DFT results

CaFeNiAs2 (I-4m2, #119), As(3d) photoemission peak, reference: arsenic, in space group 166 | r2SCAN | BE relative to EF 40.61 eV | core-level shift -1.09 eV | initial-state contribution to the binding energy shift -0.92 eV | final-state contribution to the core-level shift -0.18 eV
YAuSi (P63/mmc, #194), Au(4f) photoemission peak, reference: gold, in space group 225 | r2SCAN | BE relative to EF 85.29 eV | core-level shift 1.29 eV | initial-state contribution to the binding energy shift 1.33 eV | final-state contribution to the core-level shift -0.04 eV
WTe2 (Pmn21), Te 3d core level, reference: NiTe2, in space group 164 | r2SCAN | BE relative to EF 572.59 eV | core-level shift -0.03 eV | initial-state contribution to the binding energy shift -0.56 eV | final-state contribution to the core-level shift 0.53 eV
WRh3 (P63/mmc, #194), W(4f) photoemission peak, reference: tungsten, in space group 229 | r2SCAN | BE relative to EF 32.01 eV | core-level shift 0.61 eV | initial-state contribution to the binding energy shift 0.85 eV | final-state contribution to the core-level shift -0.24 eV
L12 TaIr3 (Pm-3m, #221), Ir(4f) photoemission peak, reference: iridium, in space group 225 | r2SCAN | BE relative to EF 60.54 eV | core-level shift -0.26 eV | initial-state contribution to the binding energy shift -0.45 eV | final-state contribution to the core-level shift 0.19 eV
Cs9InO4 (I4/mcm, #140), Cs(3d) photoemission peak, reference: caesium, in space group 229 | r2SCAN | BE relative to EF 725.93 eV | core-level shift -0.67 eV | initial-state contribution to the binding energy shift -0.70 eV | final-state contribution to the core-level shift 0.03 eV
MnP-type ZrTe, Zr(3d5/2) photoemission peak | HSE06 | BE relative to EF 178.55 eV
rock-salt HfC, C(1s) photoemission peak, reference: graphite, in space group 194 | r2SCAN | BE relative to EF 281.39 eV | core-level shift -3.01 eV | initial-state contribution to the binding energy shift -1.79 eV | final-state contribution to the core-level shift -1.22 eV
Nb5Si3 (I4/mcm, #140), Nb(3d) photoemission peak, reference: niobium, in space group 229 | r2SCAN | BE relative to EF 203.23 eV | core-level shift 0.93 eV | initial-state contribution to the binding energy shift 0.88 eV | final-state contribution to the core-level shift 0.05 eV
Ni2NbAl (Fm-3m), Nb 3d core level, reference: niobium, in space group 229 | r2SCAN | BE relative to EF 203.51 eV | core-level shift 1.21 eV | initial-state contribution to the binding energy shift 1.27 eV | final-state contribution to the core-level shift -0.06 eV
Ti6Ge5 (Ibam), Ge 3d core level, reference: germanium, in space group 227 | r2SCAN | BE relative to EF 28.40 eV | core-level shift -0.96 eV | initial-state contribution to the binding energy shift -0.68 eV | final-state contribution to the core-level shift -0.28 eV
Ba4NiRh2Zn (P-6m2, #187), Ba(3d) photoemission peak, reference: barium, in space group 229 | r2SCAN | BE relative to EF 779.81 eV | core-level shift -0.69 eV | initial-state contribution to the binding energy shift -0.89 eV | final-state contribution to the core-level shift 0.20 eV
HfMoGe (Pnma, #62), Hf(4f) photoemission peak, reference: hafnium, in space group 194 | r2SCAN | BE relative to EF 14.63 eV | core-level shift 0.43 eV | initial-state contribution to the binding energy shift 0.29 eV | final-state contribution to the core-level shift 0.14 eV
BaIr2B2 (I4/mmm, #139), Ba(3d5/2) photoemission peak | HSE06 | BE relative to EF 775.71 eV
V4GaC3 (P63/mmc, #194), Ga(2p) photoemission peak, reference: gallium, in space group 64 | r2SCAN | BE relative to EF 1116.37 eV | core-level shift -0.03 eV | initial-state contribution to the binding energy shift -0.14 eV | final-state contribution to the core-level shift 0.11 eV
SrPtSb (P-6m2, #187), Pt(4f) photoemission peak, reference: platinum, in space group 225 | r2SCAN | BE relative to EF 71.21 eV | core-level shift 0.14 eV | initial-state contribution to the binding energy shift -0.62 eV | final-state contribution to the core-level shift 0.76 eV